First-principles data

Q: What does r2SCAN meta-GGA give for In6Sn2Bi [C2/c]?
A: The energy above the convex hull is 77 meV per atom.

Task: estimate the r2SCAN+rVV10 result for monoclinic Tl2TeSe4 [#12].
Answer: energy above the convex hull 13 meV per atom

Task: estimate the r2SCAN meta-GGA result for NpBe2Si2 [P4/nmm].
Answer: energy above the convex hull 16 meV per atom

Q: What does r2SCAN meta-GGA give for tetragonal Ca5Ge2Sb [#140]?
A: The energy above the convex hull is 0.0 meV per atom, the cohesive energy (E_coh) is 3.50 eV/atom, the crystal density is 3.45 g/cm^3 and the formation enthalpy with spin-orbit coupling is -0.913 eV/atom.

Task: estimate the r2SCAN meta-GGA result for cubic Cr3AlC [#221].
Answer: energy above the convex hull 86 meV per atom

Task: estimate the r2SCAN+rVV10 result for BaSc2Bi2S [P4/mmm].
Answer: energy above the convex hull 11 meV per atom

Q: What does r2SCAN meta-GGA give for tetragonal V3CrMn4 [#123]?
A: The energy above the convex hull is 2 meV per atom.

Q: What does r2SCAN meta-GGA give for tetragonal CaMgIn [#129]?
A: The energy above the convex hull is 8 meV per atom.